## amorphous Al2O3 with 7.2 OH/nm², reaction O-H* + SiMe(NMe2)3 → O-SiMe(NMe2)2* + HNMe2 (SiMe(NMe2)3 = tris(dimethylamino)(methyl)silane), 1.11 nm² surface unit cell, gas-phase pressure of 10 Pa
transition-state theory on ωB97M-V//r²SCAN+rVV10 results
remark: r2SCAN+rVV10 missed its lab check on sticking probabilities; a higher saddle may lie on the way; one patch of a glass that a learned potential made; the slab has a lower form
log10(r_net / s⁻¹) per site at 150 °C, competing reactions neglected: -1.6
log10(r_net / s⁻¹) per site at 250 °C, competing reactions neglected: -2.4
log10(r_net / s⁻¹) per site at 350 °C, competing reactions neglected: -2.9
log10(r_net / s⁻¹) per site at 450 °C, competing reactions neglected: -3.3

## dried a-SiO2 slab with a free OH coverage of 1.4 nm⁻² and strained Si exposed at the surface, C atom (in C6H16HfN2; bonded to 3 H and N; C-N 1.44 Å) of reacted Hf(NEtMe)4 (split into C6H16HfN2 (on O and Si) and 2 × C3H8N (on Si)), adsorption density 0.69 nm⁻²
r²SCAN on r²SCAN+rVV10 geometries results
remark: one small patch, and a learned potential made the glass; the surface is metastable, as it has a lower form; other products may be lower
net Bader charge of the carbon atom in the ground state: 0.41 e
Bader charge on core-ionised C, counting the hole's positive charge: -0.73 e
gain in QTAIM electron population of the adsorbate due to the core hole (exaggerates the charge transfer): 0.17